Calculated properties

compound; symmetry; system; functional; remark; result
GaN; -; F-Si pair (FN–SiGa); hybrid DFT (HSE06); -; "net magnetic moment of the defect with charge +3 0 μ_B; net magnetic moment of the defect with charge +1 0 μ_B"
NdFe3(BO3)4; R32; (11-23) surface, ending in O over half a plane of O, Nd, half a plane of B, half a plane of O, O, BO, half a plane of Fe and O, from the bulk band edges; hybrid DFT (HSE06); 4f levels left out; VBM depth below vacuum 7.61 eV